DFT results

Task: estimate the HSE06 on r2SCAN geometries result for the metal atom (of those within 4 Å) whose 1s level changes most at an O vacancy (charge +2) in amorphous InGaZnO4 generated with a cooling rate of 270 K/ps (remark: such values missed their lab check; a learned potential made the glass; most sites include a lasting rearrangement of the glass).
Answer: average absolute value of e²qQ/h (C_Q) for ⁶⁷Zn at 11 such sites occupied by zinc 41.8 MHz, 11-site minimum of the magnitude of C_Q = eQV_zz/h for Zn-67 where the atom in question is Zn 15.4 MHz, largest absolute ⁶⁷Zn quadrupole coupling constant C_Q among 11 sites occupied by Zn 60.0 MHz, variability (1 SD) in the magnitude of the ⁶⁷Zn QCC (C_Q) across 11 Zn-occupied sites 13.7 MHz, size of the quadrupole coupling C_Q of ⁶⁷Zn (mean over the 5 sites where it's bonded to 3 O) 53.3 MHz and size of the quadrupole coupling C_Q of ⁶⁷Zn (mean over the 6 sites where it's bonded to 4 O) 32.2 MHz